r²SCAN+SOC run on Pd4Zn5Zr(110) surface (space group P4/mmm), film thickness 4.3 Å (remark: doubtful: it includes the strain energy of another functional's geometry) finished: specific surface energy = 1.38 J/m²
DFT (LDA) run on Ag2Au3(110) surface (space group P4/m), film thickness 13.5 Å (remark: doubtful: it includes the strain energy of another functional's geometry) finished: specific surface energy = 1.77 J/m²
DFT-HSE06 run on GaAl4PAs4 (space group Imm2), (100) surface, 8.0 Å film finished: specific surface energy = 0.81 J/m²
vdW-DF-cx run on Ga2MoTi2(100) surface (space group P4/mbm), film thickness 13.5 Å (remark: doubtful: it includes the strain energy of another functional's geometry) finished: specific surface energy = 2.53 J/m²
vdW-DF3-opt2 run on Cu8GaAl2 (space group P-1), (100) surface, 10.6 Å film (remark: doubtful: it includes the strain energy of another functional's geometry) finished: specific surface energy = 1.79 J/m²
DFT-r2SCAN run on Hf5RuRh4 (space group P4/mmm), (110) surface, 9.3 Å film finished: specific surface energy = 1.71 J/m²
MACE-MPA-0 (machine-learned potential) run on C4NiSc3(100) surface (space group Immm), film thickness 3.4 Å finished: specific surface energy = 1.67 J/m²
DFT-PBEsol run on Fe8Mn(110) surface (space group I4/mmm), film thickness 17.7 Å finished: specific surface energy = 2.95 J/m²
DFT-PBEsol run on Ba4GaO (space group Pmn21), (100) surface, 10.6 Å film finished: specific surface energy = 0.30 J/m²
SevenNet-l3i5 (machine-learned potential) run on CoNi4Pt2(11-20) surface (space group R3m), film thickness 6.5 Å finished: specific surface energy = 2.07 J/m²
HSE12s run on Co4NiPt(11-20) surface (space group P6/mmm), film thickness 8.0 Å (remark: doubtful: it includes the strain energy of another functional's geometry) finished: specific surface energy = 0.70 J/m²
PET-OMat-S (machine-learned potential) run on CaCoGe2Mn(100) surface (space group I-4m2), film thickness 7.9 Å finished: specific surface energy = 1.27 J/m²
MS-PBEl run on AlTaTiW(110) surface (space group P4mm), film thickness 4.6 Å (remark: doubtful: it includes the strain energy of another functional's geometry) finished: specific surface energy = 2.35 J/m²
DFT-HSE06 run on Cr2LaP2(101) surface (space group I4/mmm), film thickness 7.1 Å (remark: doubtful: it includes the strain energy of another functional's geometry) finished: specific surface energy = 1.06 J/m²
PET-OMat-S (machine-learned potential) run on CGaV2(10-10) surface (space group P63/mmc), film thickness 12.6 Å finished: specific surface energy = 2.78 J/m²
DFT (LDA) run on Zr3PtPd2Zn3 (space group P-62m), (10-10) surface, 18.5 Å film (remark: doubtful: it includes the strain energy of another functional's geometry) finished: specific surface energy = 2.38 J/m²
r²SCAN+D3(BJ)-ATM run on Al2O3(001) surface (space group P21/c), film thickness 10.1 Å finished: specific surface energy = 1.61 J/m²; vs experiment: Al2O3 (phase not stated): mean surface energy 0.9 J/m²
DFT-PBEsol run on pucherite (BiO4V), (010) surface, film thickness 5.9 Å finished: specific surface energy = 0.31 J/m²
DFT-PBEsol run on B3FeMn(001) surface (space group Cmcm), film thickness 5.9 Å finished: specific surface energy = 3.04 J/m²
DFT-PBEsol run on K2NiO2(110) surface (space group I4/mmm), film thickness 8.3 Å finished: specific surface energy = 0.21 J/m²
BEEF-vdW run on HfPV2(100) surface (space group Cmcm), film thickness 8.3 Å (remark: doubtful: it includes the strain energy of another functional's geometry) finished: specific surface energy = 2.68 J/m²
PET-OMat-S (machine-learned potential) run on AgGaMg2Se4(100) surface (space group I-42m), film thickness 8.9 Å finished: specific surface energy = 0.62 J/m²
SevenNet-l3i5 (machine-learned potential) run on Au2ORb4(010) surface (space group C2/m), film thickness 4.3 Å finished: specific surface energy = 0.10 J/m²
HISS run on Cu2Sr2Zn(100) surface (space group Immm), film thickness 6.3 Å (remark: doubtful: it includes the strain energy of another functional's geometry) finished: specific surface energy = 0.65 J/m²